With DFT (r2SCAN), we obtain for a Si dangling bond (backed by one Ge, one O and one Si) with added Cl near the interface of SiO2 on Si0.5Ge0.5(001) strained to Si (0.7 Å into the Si0.5Ge0.5 from interface 2) (remark: one site in one model; shallow levels aren't counted; a lower structure may be missing) a charge state with the lowest formation energy at every Fermi level in the Si₀.₅Ge₀.₅ gap of 0.00 e.